ordered GaSe0.5S0.5, sheet; LDA; lowest optical-branch frequency at the BZ center (negative for an imaginary mode) 61.60 1/cm
TiWCN in R3m; PW91; lowest optical-branch frequency at the BZ center (negative for an imaginary mode) 167.6 1/cm